{"formula": "the reaction Ru(C2H5)Cp(CO)2* → Ru(CH3CH)Cp(CO)2* + H* on Ru(0001)", "xc": "rev-vdW-DF2", "transition-state C–H bond length for the bond being broken [Å]": 1.46, "magnitude of the TS imaginary frequency with the slab atoms held fixed [cm^-1]": 719, "net QTAIM charge on the adsorbate in the transition state [e]": -0.85, "ZPE correction to the forward barrier [eV]": -0.17}